Simulation summary

IrPt (Pmma), on the lattice of CoPt | PBEsol+SOC | N(E) within ~0.2 eV of EF 1.294 states/eV per atom
NbPtIr4 (F-43m) | HSE06 hybrid DFT | N(E) within ~0.2 eV of EF 0.811 states/eV per atom